{"formula": "FeNi6Ge", "sg": "P4/mmm", "case": "Mn substituting for Fe, 1 in 4", "xc": "GGA-PBEsol", "ΔE_sub [eV]": -0.08}
{"formula": "wolframite-type ScTaO4", "sg": "P2/c", "case": "Gd at the Sc position (Gd_Sc), substitution level 1/4", "xc": "PET-OMat-S (machine-learned potential)", "ΔE_sub [eV]": 0.17}
{"formula": "tetragonal NbCoAl5", "sg": "P4/mmm", "case": "Ir at the Co position (Ir_Co), substitution level 1/4", "xc": "GGA-PBEsol", "ΔE_sub [eV]": -0.62}
{"formula": "rhombohedral Sc8C3Se3O", "sg": "R-3m", "case": "B at the C position (B_C), substitution level 1/6", "xc": "r²SCAN", "ΔE_sub [eV]": 1.20}
{"formula": "triclinic Cd6S4SeTe", "sg": "P1", "case": "Al at the Cd position (Al_Cd) (next to 2 S, 1 Se and 1 Te), substitution level 1/12", "xc": "HSE", "ΔE_sub [eV]": 0.54}
{"formula": "cubic W", "sg": "Pm-3n", "case": "Ca on a lattice site (Ca_W) (12-fold site), substitution level 1/32", "xc": "DFT-LDA", "remark": "doubtful: it includes the strain energy of another functional's geometry", "ΔE_sub [eV]": 4.35}
{"formula": "orthorhombic Y2CoIn8", "sg": "Cmmm", "case": "Hf at the Y position (Hf_Y), substitution level 1/6", "xc": "PET-OMat-S (machine-learned potential)", "ΔE_sub [eV]": 1.44}
{"formula": "tetragonal PbSe2", "sg": "I4/mcm", "case": "Bi at the Se position (Bi_Se), substitution level 1/16", "xc": "r2SCAN+SOC", "ΔE_sub [eV]": 0.89}
{"formula": "tetragonal Sc8SnSb5", "sg": "I-4", "case": "Bi at the Sb position (Bi_Sb) (site 1 of 2), substitution level 1/10", "xc": "r²SCAN", "ΔE_sub [eV]": 0.66}
{"formula": "monoclinic Ga7P5Sb2", "sg": "Cm", "case": "Zn at the Ga position (Zn_Ga) (site 3 of 7), substitution level 1/21", "xc": "r²SCAN", "ΔE_sub [eV]": -0.05}
{"formula": "Ca2Ag4ZnGa3", "sg": "C222", "case": "In substituting for Ga (4-fold site), 1 in 9", "xc": "DFT-LDA", "remark": "doubtful: it includes the strain energy of another functional's geometry", "ΔE_sub [eV]": 0.04}
{"formula": "rhombohedral BaNi2P2O8", "sg": "R-3", "case": "Ge at the P position (Ge_P), substitution level 1/8", "xc": "GGA-PBEsol", "remark": "not the ground state", "ΔE_sub [eV]": 3.60}
{"formula": "tetragonal Y4AsSe3", "sg": "I4/mmm", "case": "Zr at the Y position (Zr_Y) (next to 2 As and 4 Se), substitution level 1/16", "xc": "r²SCAN", "ΔE_sub [eV]": 1.76}
{"formula": "tetragonal FeIn2Se4", "sg": "I-4", "case": "Bi at the Fe position (Bi_Fe), substitution level 1/5", "xc": "HSE", "remark": "doubtful: it includes the strain energy of another functional's geometry", "ΔE_sub [eV]": 2.56}
{"formula": "monoclinic Cu2HgGeSe2Te2", "sg": "C2", "case": "In at the Hg position (In_Hg), substitution level 1/4", "xc": "DFT-LDA", "remark": "doubtful: it includes the strain energy of another functional's geometry", "ΔE_sub [eV]": -0.08}
{"formula": "tetragonal Ba2Mg4InGa3", "sg": "P-4m2", "case": "Cd at the Mg position (Cd_Mg) (site 2 of 3), substitution level 1/16", "xc": "GGA-PBEsol", "ΔE_sub [eV]": -0.14}